At the LAK on r²SCAN geometries level, an O atom (bonded to 4 In at 2.15 to 2.22 Å) in non-crystalline In-Zn oxide of metal composition In:Zn = 5:1 (quenched structure 5, no defects) (remark: such values missed their lab check; a learned potential made the glass) shows a nuclear quadrupole coupling constant C_Q of ¹⁷O of -2.59 MHz.
At the LAK on r²SCAN geometries level, an O atom (bonded to 2 Ga and 2 Zn; 3.36 Å from the defect) at interstitial H (charge -1; as a hydroxyl; nearest metals Ga at 2.3 Å, Zn at 2.4 Å, Ga at 2.6 Å, Ga at 3.1 Å and Zn at 3.2 Å) in amorphous Ga-Zn oxide (Ga:Zn = 5:1) (remark: such values missed their lab check; a learned potential made the glass; metals trap two of the electrons) shows a nuclear quadrupole coupling constant C_Q of ¹⁷O of 2.47 MHz.
According to LAK on r²SCAN geometries, an O atom (bonded to 4 Zn at 1.95 to 2.01 Å) in non-crystalline Ga-Zn oxide of metal composition Ga:Zn = 1:2 (quenched structure 7, no defects) (remark: such values missed their lab check; a learned potential made the glass) has a nuclear quadrupole coupling constant C_Q of ¹⁷O of 1.66 MHz.
At the LAK on r²SCAN geometries level, an O atom (of a hydroxyl; neighbours In at 2.17 Å (which has 6 O), In at 2.21 Å (5 O), In at 2.38 Å (6 O); H at 0.971 Å; 0.97 Å from the defect) at interstitial H (charge +1; as a hydroxyl; nearest metals In at 2.7 Å, In at 2.7 Å, In at 2.7 Å, In at 3.2 Å and In at 3.8 Å) in amorphous In2O3 (remark: such values missed their lab check; a learned potential made the glass; the structure isn't a minimum in HSE06) shows a nuclear quadrupole coupling constant C_Q of ¹⁷O of -6.52 MHz and a η_Q of 0.38.
At the r2SCAN level, an O atom (bonded to 4 In; to 3 In and 1 Ga without the defect; 2.51 Å from the defect) at interstitial H (charge -1; as a hydroxyl; nearest metals In at 2.5 Å, In at 2.5 Å, In at 2.6 Å, In at 2.8 Å and In at 3.2 Å) in non-crystalline In-Ga oxide of metal composition In:Ga = 3:1 (remark: such values missed their lab check; a learned potential made the glass; metals trap two of the electrons, and in HSE06 such forms are almost never as stable as charge +1; includes a lasting rearrangement of the glass) shows a nuclear quadrupole coupling constant C_Q of ¹⁷O of 1.78 MHz and a η_Q of 0.47.
At the r2SCAN level, an O atom (bonded to 2 In and 2 Zn; 2.93 Å from the defect) at an O vacancy holding two H (charge 0; as two H on metals; the missing O was bonded to 4 Zn; nearest metals Zn at 1.9 Å, Zn at 1.9 Å, Zn at 1.9 Å, Zn at 2.2 Å and Ga at 3.5 Å) in amorphous oxide with a metal composition of In:Ga:Zn = 5:1:6 (remark: such values missed their lab check; a learned potential made the glass) shows a nuclear quadrupole coupling constant C_Q of ¹⁷O of -1.63 MHz and a η_Q of 0.49.
At the HSE06 on r²SCAN geometries level, an O atom (bonded to 3 In; 3.90 Å from the defect) at an O vacancy holding two H (charge 0; as two H on metals; the missing O was bonded to 3 In and 1 Zn; nearest metals In at 2.0 Å, In at 2.1 Å, In at 2.4 Å, Zn at 2.7 Å and In at 3.3 Å) in amorphous In-Zn oxide (In:Zn = 2:1) (remark: such values missed their lab check; a learned potential made the glass) shows a nuclear quadrupole coupling constant C_Q of ¹⁷O of 4.09 MHz.
According to HSE06 on r²SCAN geometries, an O atom (bonded to 3 Ga; 3.70 Å from the defect) at interstitial H (charge -1; as H on metal; nearest metals Ga at 1.5 Å, In at 2.5 Å, Ga at 2.8 Å, Ga at 2.9 Å and Ga at 3.2 Å) in non-crystalline In-Ga oxide of metal composition In:Ga = 1:5 (remark: such values missed their lab check; a learned potential made the glass; usually not the lowest form at this charge) has a nuclear quadrupole coupling constant C_Q of ¹⁷O of 5.64 MHz.